Calculated properties

Formula  Symmetry  Case  Method  E_form [eV]
tetragonal Zr8C4O  P-4m2, #115  V(C)[0] defect (site 1 of 3), 26-atom simulation cell, with respect to the elemental phases  r2SCAN  2.44
rhombohedral ZnCu2O4  R3m, #160  V(Cu)[0] defect (6-fold site), 28-atom simulation cell, with respect to the elemental phases  PBEsol  3.96